First-principles data

Cd$_4$SiSe$_6$ (Cc) by HSE06 → calculated direct gap E$_g$^dir 1.79 eV, calculated fundamental gap including spin–orbit effects 1.75 eV [expt.: band gap = 1.95 eV (monoclinic)]